Relaxed structures from a DFT study of F on Te's site in CdTe (F-43m)

They can include metastable forms and reference structures, such as a clean host or a free molecule. Learned potentials proposed many of the starting structures, and made any amorphous part.

A periodic cell (Cd108FTe107, charge -1), relaxed in HSE06:
216
Lattice="0 0 19.6721 0 19.6724 0 -19.6724 0 0" pbc="T T T"
Cd -3.299 3.211 0.035
Cd -16.39 3.286 0.002
Cd -0.019 6.544 0.011
Cd -9.821 9.832 0.001
Cd -3.28 9.854 0.011
Cd -6.541 13.147 0.021
Cd -9.82 16.407 0.013
Cd -19.516 19.552 0.12
Cd -3.209 17.044 0.649
Te -11.474 1.643 1.641
Te -14.753 4.927 1.644
Te -8.195 4.915 1.638
Te -1.644 4.89 1.641
Te -18.048 8.197 1.639
Te -11.474 8.197 1.639
Te -4.917 8.197 1.639
Te -14.753 11.466 1.635
Te -8.194 11.479 1.641
Te -1.645 11.504 1.637
Te -17.993 14.727 1.596
Te -11.474 14.75 1.638
Te -4.916 14.81 1.616
Te -14.74 18.033 1.639
Te -8.178 18.033 1.639
F -0.326 18.032 1.643
Te -4.914 1.585 1.664
Te -17.994 1.665 1.682
Cd -3.208 19.022 2.628
Cd -3.3 13.182 3.242
Cd -19.513 16.51 3.162
Cd -16.354 0.015 3.294
Cd -6.542 3.247 3.257
Cd -0.085 3.193 3.327
Cd -13.102 3.291 3.281
Cd -16.43 6.536 3.28
Cd -3.28 6.54 3.267
Cd -9.821 6.563 3.277
Cd -13.131 9.818 3.283
Cd -6.543 9.852 3.281
Cd -0.02 9.851 3.266
Cd -16.389 13.108 3.277
Cd -9.85 13.099 3.282
Cd -13.109 16.39 3.282
Cd -6.559 16.356 3.316
Cd -9.82 19.66 3.265
Te -1.784 1.384 4.662
Te -1.603 14.892 4.78
Te -8.204 1.639 4.918
Te -14.728 1.66 4.939
Te -18.076 4.883 4.905
Te -11.469 4.933 4.925
Te -4.907 4.89 4.907
Te -14.787 8.186 4.92
Te -8.177 8.197 4.922
Te -1.645 8.194 4.909
Te -18.05 11.489 4.912
Te -11.49 11.456 4.926
Te -4.899 11.502 4.908
Te -8.234 14.734 4.939
Te -14.753 14.75 4.922
Te -11.474 18.035 4.922
Te -17.993 18.076 4.945
Te -4.915 18.056 4.862
Cd -3.234 3.117 6.395
Cd -0.085 0.05 6.471
Cd -6.53 6.541 6.55
Cd -3.273 9.851 6.545
Cd -0.038 13.207 6.466
Cd -3.3 16.43 6.49
Cd -6.54 19.651 6.525
Cd -13.102 0.003 6.57
Cd -16.417 3.278 6.555
Cd -9.831 3.278 6.557
Cd -0.026 6.533 6.552
Cd -13.13 6.559 6.558
Cd -16.426 9.838 6.557
Cd -9.829 9.829 6.559
Cd -13.123 13.106 6.566
Cd -6.556 13.117 6.555
Cd -16.389 16.395 6.565
Cd -9.851 16.39 6.574
Te -1.683 4.844 8.122
Te -18.076 1.626 8.162
Te -11.469 1.646 8.213
Te -4.907 1.628 8.168
Te -14.773 4.919 8.198
Te -8.186 4.919 8.198
Te -18.064 8.189 8.192
Te -11.482 8.195 8.199
Te -4.901 8.197 8.191
Te -14.776 11.47 8.202
Te -8.19 11.469 8.203
Te -1.626 11.52 8.152
Te -11.49 14.746 8.216
Te -18.05 14.76 8.184
Te -4.899 14.764 8.17
Te -14.752 18.038 8.206
Te -8.194 18.032 8.193
Te -1.644 18.035 8.168
Cd -16.43 0.002 9.814
Cd -9.821 -0.001 9.84
Cd -13.13 3.28 9.838
Cd -6.53 3.271 9.819
Cd -0.026 3.274 9.811
Cd -3.26 6.525 9.803
Cd -16.418 6.559 9.837
Cd -9.833 6.555 9.834
Cd -13.125 9.835 9.837
Cd -6.541 9.833 9.839
Cd -0.028 9.852 9.82
Cd -16.426 13.115 9.834
Cd -9.829 13.113 9.844
Cd -3.273 13.127 9.821
Cd -6.543 16.391 9.82
Cd -0.019 16.406 9.822
Cd -3.28 19.661 9.818
Cd -13.131 16.389 9.855
Te -14.786 1.641 11.466
Te -8.177 1.643 11.475
Te -1.645 1.63 11.473
Te -18.064 4.914 11.468
Te -11.481 4.92 11.474
Te -4.901 4.912 11.476
Te -14.772 8.197 11.475
Te -8.192 8.196 11.476
Te -1.654 8.197 11.475
Te -18.064 11.48 11.483
Te -11.482 11.473 11.477
Te -4.901 11.481 11.475
Te -14.786 14.752 11.486
Te -8.177 14.75 11.475
Te -1.645 14.764 11.478
Te -18.048 18.033 11.475
Te -11.474 18.033 11.475
Te -4.917 18.033 11.476
Cd -13.13 0.004 13.096
Cd -6.543 0.003 13.13
Cd -16.426 3.279 13.117
Cd -9.828 3.281 13.107
Cd -3.273 3.267 13.129
Cd -0.028 6.542 13.13
Cd -13.125 6.558 13.114
Cd -6.541 6.561 13.111
Cd -16.418 9.836 13.113
Cd -9.833 9.839 13.117
Cd -3.26 9.869 13.147
Cd -13.13 13.114 13.113
Cd -6.53 13.122 13.131
Cd -0.026 13.12 13.139
Cd -16.43 16.392 13.136
Cd -9.821 16.395 13.109
Cd -3.28 16.406 13.132
Cd -0.019 19.661 13.128
Te -11.489 1.647 14.736
Te -14.776 4.923 14.749
Te -8.19 4.924 14.748
Te -11.469 14.747 14.739
Te -14.753 18.029 14.745
Te -18.05 1.633 14.768
Te -4.898 1.629 14.781
Te -1.625 4.873 14.799
Te -18.064 8.204 14.758
Te -11.481 8.198 14.752
Te -4.901 8.196 14.76
Te -14.773 11.474 14.753
Te -8.186 11.474 14.753
Te -1.682 11.55 14.828
Te -18.076 14.767 14.789
Te -4.907 14.765 14.782
Te -8.195 18.034 14.757
Te -1.644 18.031 14.782
Cd -16.39 -0.002 16.387
Cd -9.849 0.004 16.377
Cd -13.123 3.287 16.385
Cd -6.556 3.277 16.395
Cd -3.273 6.543 16.405
Cd -16.426 6.555 16.393
Cd -9.828 6.565 16.391
Cd -13.131 9.834 16.392
Cd -6.53 9.853 16.4
Cd -0.026 9.861 16.398
Cd -16.417 13.117 16.394
Cd -9.831 13.116 16.394
Cd -13.102 16.392 16.381
Cd -6.542 16.415 16.424
Cd -0.038 3.187 16.485
Cd -0.085 16.344 16.479
Cd -3.3 19.637 16.461
Cd -3.234 13.277 16.555
Te -14.753 1.643 18.029
Te -8.232 1.658 18.014
Te -18.05 4.904 18.039
Te -11.49 4.937 18.025
Te -4.898 4.891 18.043
Te -14.786 8.206 18.031
Te -8.177 8.197 18.029
Te -1.645 8.199 18.042
Te -18.076 11.51 18.045
Te -11.469 11.46 18.026
Te -4.907 11.504 18.044
Te -14.728 14.733 18.012
Te -8.204 14.754 18.033
Te -17.995 17.99 18.007
Te -11.474 18.031 18.029
Te -4.915 18.008 18.087
Te -1.601 1.5 18.172
Te -1.784 15.011 18.288
Cd -6.555 0.037 19.635
Cd -0.085 13.201 19.621
Cd -13.109 0.004 19.668
Cd -9.85 3.295 19.668
Cd -6.543 6.542 19.669
Cd -13.13 6.576 19.668
Cd -16.43 9.858 19.67
Cd -13.102 13.103 19.669
Cd -16.354 16.378 19.656

A periodic cell (Cd108FTe107, charge +1), relaxed in HSE06:
216
Lattice="0 0 19.6721 0 19.6724 0 -19.6724 0 0" pbc="T T T"
Cd -16.354 3.318 0
Cd -9.822 3.282 0.009
Cd -6.561 6.544 0.009
Cd -16.391 9.851 0.009
Cd -13.129 13.113 0.008
Cd -6.598 13.075 0
Cd -6.556 0.016 0.056
Cd -3.294 3.277 0.056
Cd -19.658 13.118 0.056
Cd -16.396 16.38 0.056
Te -11.471 1.641 1.639
Te -14.736 4.936 1.648
Te -1.635 4.932 1.637
Te -18.031 8.201 1.639
Te -4.919 8.193 1.639
Te -8.215 11.457 1.649
Te -1.643 11.461 1.637
Te -11.48 14.753 1.639
Te -14.74 18.037 1.637
Te -8.211 18.029 1.637
Te -4.769 1.491 1.692
Te -17.993 1.679 1.683
Te -8.147 4.869 1.66
Te -11.475 8.197 1.656
Te -14.804 11.525 1.66
Te -4.959 14.714 1.683
Te -18.181 14.904 1.691
F -1.64 18.033 2.588
Cd -9.844 0.002 3.286
Cd -6.473 3.194 3.263
Cd -13.104 3.282 3.281
Cd -0.019 3.322 3.298
Cd -9.813 6.535 3.268
Cd -16.391 6.569 3.28
Cd -3.28 6.565 3.286
Cd -6.561 9.825 3.28
Cd 0.002 9.829 3.286
Cd -13.138 9.86 3.268
Cd -9.848 13.112 3.281
Cd -3.261 13.072 3.297
Cd -16.479 13.2 3.262
Cd -13.108 16.392 3.286
Cd -6.601 16.412 3.298
Cd -16.351 19.654 3.297
Cd -0.172 16.566 3.373
Cd -3.107 19.501 3.374
Te -14.747 1.649 4.923
Te -8.178 1.627 4.907
Te -1.594 1.628 4.929
Te -18.022 4.926 4.924
Te -11.466 4.918 4.916
Te -4.906 4.899 4.907
Te -14.755 8.207 4.916
Te -8.196 8.187 4.915
Te -1.639 8.197 4.922
Te -18.044 11.494 4.906
Te -11.485 11.476 4.916
Te -4.928 11.468 4.923
Te -8.204 14.743 4.924
Te -14.773 14.766 4.907
Te -1.683 14.765 4.929
Te -11.475 18.033 4.922
Te -4.907 17.988 4.929
Te -18.043 18.077 4.929
Cd -9.822 3.276 6.546
Cd -6.554 6.544 6.546
Cd -13.108 6.564 6.549
Cd -9.843 9.83 6.549
Cd -16.397 9.851 6.546
Cd -13.129 13.118 6.546
Cd -19.642 0.03 6.616
Cd -13.11 0.004 6.563
Cd -16.385 3.288 6.567
Cd -3.274 3.266 6.55
Cd -19.669 6.563 6.563
Cd -3.282 9.832 6.563
Cd -6.566 13.106 6.567
Cd -0.003 13.128 6.55
Cd -16.406 16.397 6.55
Cd -9.841 16.391 6.563
Cd -3.309 16.363 6.616
Cd -6.544 19.668 6.55
Te -11.466 1.644 8.19
Te -4.912 1.634 8.192
Te -18.009 1.664 8.234
Te -14.744 4.928 8.197
Te -8.193 4.915 8.191
Te -1.637 4.912 8.187
Te -18.028 8.206 8.191
Te -11.475 8.197 8.197
Te -4.922 8.188 8.19
Te -14.757 11.479 8.192
Te -8.207 11.466 8.197
Te -1.64 11.482 8.187
Te -4.942 14.73 8.233
Te -18.039 14.76 8.193
Te -11.485 14.75 8.191
Te -14.76 18.035 8.187
Te -8.19 18.031 8.187
Te -1.639 18.033 8.197
Cd -16.37 0.002 9.849
Cd -9.83 0 9.826
Cd -19.67 3.303 9.849
Cd -13.104 3.285 9.832
Cd -6.556 3.278 9.828
Cd -16.387 6.568 9.832
Cd -9.834 6.556 9.832
Cd -3.278 6.552 9.826
Cd -13.117 9.839 9.832
Cd -6.564 9.825 9.832
Cd 0 9.843 9.826
Cd -16.395 13.117 9.829
Cd -9.847 13.109 9.832
Cd -3.281 13.091 9.848
Cd -13.122 16.394 9.827
Cd -6.581 16.392 9.848
Cd -0.003 16.396 9.835
Cd -3.276 19.67 9.835
Te -14.738 1.648 11.482
Te -8.197 1.642 11.469
Te -1.641 1.648 11.469
Te -18.024 4.934 11.482
Te -11.47 4.92 11.479
Te -4.921 4.919 11.469
Te -14.752 8.202 11.479
Te -8.199 8.192 11.478
Te -1.639 8.197 11.461
Te -18.03 11.476 11.47
Te -11.481 11.474 11.479
Te -4.926 11.46 11.482
Te -8.213 14.746 11.482
Te -1.638 14.746 11.469
Te -14.755 14.752 11.47
Te -18.025 18.032 11.469
Te -11.476 18.033 11.461
Te -4.926 18.035 11.468
Cd -19.65 0.023 13.083
Cd -13.092 0.008 13.11
Cd -6.561 0.005 13.104
Cd -16.381 3.292 13.112
Cd -9.832 3.281 13.115
Cd -3.284 3.283 13.104
Cd -19.664 6.582 13.11
Cd -13.11 6.562 13.113
Cd -6.559 6.553 13.115
Cd -16.392 9.841 13.116
Cd -9.841 9.832 13.113
Cd -3.287 9.813 13.11
Cd -19.668 13.112 13.105
Cd -13.12 13.114 13.115
Cd -6.571 13.102 13.112
Cd -16.391 16.39 13.105
Cd -9.86 16.385 13.11
Cd -3.302 16.371 13.083
Te -1.649 4.937 14.735
Te -1.631 11.457 14.736
Te -14.736 18.025 14.736
Te -8.215 18.042 14.735
Te -1.64 18.033 14.695
Te -18.028 1.645 14.751
Te -11.463 1.642 14.765
Te -4.921 1.643 14.75
Te -14.747 4.925 14.761
Te -8.19 4.912 14.762
Te -18.03 8.209 14.765
Te -11.475 8.197 14.762
Te -4.92 8.185 14.765
Te -14.761 11.482 14.762
Te -8.204 11.469 14.761
Te -4.924 14.748 14.751
Te -18.03 14.752 14.752
Te -11.487 14.752 14.765
Cd -6.599 16.39 16.35
Cd -0.02 16.414 16.323
Cd -3.26 19.654 16.323
Cd -16.354 0.004 16.352
Cd -9.828 0.004 16.406
Cd -19.669 3.321 16.35
Cd -13.106 3.287 16.395
Cd -6.556 3.278 16.404
Cd -3.282 6.55 16.406
Cd -16.386 6.567 16.395
Cd -9.834 6.556 16.394
Cd -19.67 9.845 16.407
Cd -13.118 9.839 16.394
Cd -6.565 9.827 16.395
Cd -16.395 13.117 16.405
Cd -9.846 13.108 16.395
Cd -3.283 13.075 16.351
Cd -13.123 16.392 16.406
Te -14.755 1.642 18.03
Te -1.678 1.671 17.991
Te -18.03 4.917 18.03
Te -11.466 4.916 18.043
Te -14.756 8.207 18.043
Te -8.195 8.187 18.043
Te -1.639 8.197 18.033
Te -11.486 11.478 18.043
Te -4.921 11.477 18.031
Te -1.603 14.724 17.992
Te -8.195 14.752 18.03
Te -18.003 17.996 17.992
Te -11.475 18.033 18.033
Te -4.95 18.071 17.99
Te -8.175 1.629 18.054
Te -4.908 4.897 18.054
Te -18.044 11.497 18.054
Te -14.776 14.765 18.054
Cd -19.306 0.369 19.315
Cd -3.649 16.026 19.313
Cd -13.104 0.011 19.665
Cd -19.662 6.568 19.665
Cd -13.101 6.572 19.67
Cd -9.851 9.822 19.669
Cd -3.289 9.826 19.665
Cd -9.847 16.384 19.665

A periodic cell (Cd108FTe107, net moment 1 μB), relaxed in HSE06:
216
Lattice="0 0 19.6721 0 19.6724 0 -19.6724 0 0" pbc="T T T"
Cd -16.406 3.263 0.002
Cd -6.546 6.547 -0.002
Cd -13.133 6.567 0.001
Cd -0.008 6.553 0.006
Cd -9.823 9.833 0.003
Cd -3.277 9.842 0.007
Cd -16.416 9.852 -0.001
Cd -13.106 13.1 -0.001
Cd -6.54 13.139 0.007
Cd -9.841 16.397 0.002
Cd -19.611 19.511 0.161
Cd -3.289 16.709 0.313
Te -11.476 1.646 1.639
Te -4.916 1.605 1.606
Te -14.766 4.912 1.639
Te -8.187 4.909 1.639
Te -1.64 4.903 1.639
Te -18.041 8.197 1.639
Te -11.476 8.197 1.639
Te -4.916 8.197 1.639
Te -14.765 11.481 1.639
Te -8.186 11.485 1.64
Te -1.64 11.491 1.638
Te -11.476 14.748 1.638
Te -18.025 14.772 1.605
Te -14.739 18.033 1.639
Te -8.204 18.033 1.639
F -0.767 18.031 1.642
Te -18.026 1.621 1.673
Te -4.917 14.79 1.673
Cd -3.288 19.357 2.962
Cd -19.608 16.552 3.12
Cd -16.344 0.018 3.296
Cd -0.044 3.232 3.297
Cd -13.106 3.294 3.279
Cd -6.541 3.256 3.271
Cd -16.416 6.542 3.279
Cd -9.823 6.562 3.275
Cd -3.277 6.552 3.27
Cd -13.133 9.827 3.278
Cd -6.546 9.847 3.279
Cd -0.008 9.841 3.272
Cd -16.406 13.13 3.276
Cd -9.853 13.096 3.279
Cd -3.265 13.142 3.283
Cd -13.108 16.391 3.281
Cd -6.61 16.367 3.306
Cd -9.841 19.67 3.275
Te -1.724 1.464 4.742
Te -1.596 14.883 4.789
Te -8.195 1.634 4.913
Te -14.729 1.658 4.937
Te -18.062 4.892 4.909
Te -11.467 4.929 4.922
Te -4.906 4.898 4.906
Te -14.777 8.189 4.918
Te -8.181 8.198 4.919
Te -1.642 8.196 4.912
Te -18.045 11.489 4.908
Te -11.49 11.46 4.923
Te -4.903 11.492 4.915
Te -8.233 14.731 4.941
Te -14.755 14.755 4.917
Te -11.476 18.034 4.924
Te -4.916 17.999 4.882
Te -18.025 18.067 4.901
Cd -0.043 0.02 6.51
Cd -3.254 3.175 6.453
Cd -0.019 13.193 6.479
Cd -16.406 16.396 6.542
Cd -3.265 16.389 6.53
Cd -6.54 19.665 6.532
Cd -13.106 0.001 6.572
Cd -16.407 3.28 6.558
Cd -9.83 3.279 6.557
Cd -6.539 6.548 6.552
Cd -0.015 6.543 6.554
Cd -13.124 6.559 6.557
Cd -16.414 9.84 6.555
Cd -9.832 9.83 6.558
Cd -3.27 9.845 6.554
Cd -13.123 13.11 6.562
Cd -6.556 13.112 6.56
Cd -9.853 16.393 6.576
Te -1.666 4.865 8.143
Te -18.062 1.631 8.171
Te -11.467 1.643 8.207
Te -4.906 1.628 8.177
Te -14.766 4.919 8.198
Te -8.186 4.918 8.196
Te -18.053 8.193 8.192
Te -11.479 8.195 8.198
Te -4.904 8.197 8.192
Te -14.77 11.473 8.199
Te -8.193 11.47 8.202
Te -1.623 11.518 8.154
Te -11.49 14.749 8.212
Te -18.045 14.764 8.183
Te -4.903 14.757 8.18
Te -14.765 18.033 8.191
Te -8.186 18.033 8.187
Te -1.64 18.034 8.181
Cd -16.416 0.001 9.82
Cd -13.124 3.279 9.837
Cd -6.539 3.274 9.826
Cd -0.015 3.276 9.82
Cd -3.263 6.536 9.814
Cd -16.41 6.559 9.837
Cd -9.833 6.556 9.834
Cd -13.122 9.836 9.836
Cd -6.545 9.833 9.839
Cd -0.018 9.852 9.82
Cd -16.414 13.117 9.832
Cd -9.832 13.114 9.842
Cd -3.27 13.118 9.827
Cd -13.133 16.394 9.845
Cd -6.546 16.393 9.825
Cd -0.008 16.4 9.83
Cd -9.823 19.669 9.839
Cd -3.277 19.665 9.829
Te -14.777 1.639 11.467
Te -8.181 1.64 11.476
Te -1.642 1.634 11.474
Te -18.053 4.914 11.471
Te -11.479 4.919 11.473
Te -4.904 4.914 11.475
Te -14.766 8.197 11.475
Te -8.192 8.197 11.475
Te -1.644 8.197 11.475
Te -18.053 11.48 11.479
Te -11.479 11.474 11.477
Te -4.904 11.48 11.475
Te -14.777 14.754 11.483
Te -8.181 14.753 11.474
Te -1.642 14.76 11.476
Te -18.041 18.033 11.475
Te -11.477 18.033 11.475
Te -4.916 18.033 11.475
Cd -13.133 -0.001 13.105
Cd -6.546 0.002 13.124
Cd -16.415 3.277 13.117
Cd -9.832 3.28 13.108
Cd -3.27 3.277 13.123
Cd -0.018 6.542 13.129
Cd -13.122 6.558 13.114
Cd -6.545 6.561 13.111
Cd -16.41 9.835 13.113
Cd -9.833 9.838 13.116
Cd -3.263 9.858 13.136
Cd -13.124 13.115 13.112
Cd -6.539 13.12 13.124
Cd -0.015 13.118 13.129
Cd -16.416 16.394 13.13
Cd -9.823 16.397 13.11
Cd -3.277 16.402 13.12
Cd -0.008 19.667 13.119
Te -11.49 1.645 14.739
Te -8.193 4.923 14.749
Te -11.467 14.75 14.743
Te -18.045 1.63 14.768
Te -4.902 1.637 14.77
Te -14.77 4.921 14.751
Te -1.622 4.876 14.796
Te -18.053 8.201 14.758
Te -11.479 8.198 14.753
Te -4.904 8.197 14.758
Te -14.766 11.474 14.752
Te -8.186 11.476 14.754
Te -1.666 11.529 14.807
Te -18.062 14.763 14.779
Te -4.906 14.766 14.773
Te -14.766 18.033 14.76
Te -8.187 18.034 14.762
Te -1.64 18.033 14.769
Cd -9.852 0.002 16.374
Cd -3.264 0.006 16.42
Cd -13.123 3.284 16.388
Cd -6.556 3.282 16.389
Cd -3.27 6.549 16.395
Cd -16.415 6.555 16.395
Cd -9.832 6.564 16.392
Cd -13.124 9.835 16.393
Cd -6.539 9.846 16.397
Cd -0.015 9.852 16.396
Cd -16.407 13.114 16.392
Cd -9.83 13.115 16.392
Cd -13.106 16.393 16.378
Cd -6.541 16.401 16.416
Cd -0.043 16.375 16.439
Cd -16.406 19.67 16.409
Cd -0.019 3.201 16.471
Cd -3.254 13.219 16.496
Te -14.756 1.638 18.034
Te -8.233 1.662 18.01
Te -18.045 4.904 18.042
Te -11.49 4.933 18.027
Te -4.902 4.902 18.035
Te -14.777 8.204 18.033
Te -8.181 8.196 18.032
Te -1.642 8.198 18.038
Te -18.062 11.501 18.041
Te -11.467 11.465 18.029
Te -4.906 11.495 18.044
Te -14.729 14.735 18.013
Te -8.195 14.759 18.037
Te -11.476 18.033 18.026
Te -18.026 17.999 18.051
Te -4.917 18.067 18.066
Te -1.594 1.51 18.162
Te -1.723 14.93 18.208
Cd -6.607 0.028 19.644
Cd -13.108 0.003 19.669
Cd -9.852 3.298 19.67
Cd -3.264 3.252 19.666
Cd -0.043 13.162 19.652
Cd -16.344 16.377 19.654
